When carbon-site tantalum in Si₂(CN₂)N₂ (No. 41) is calculated with r²SCAN with HSE06 band edges (remark: further charges may be stable), the free-to-bound emission linewidth at room temperature (hole capture in charge state 0) is 0.92 eV.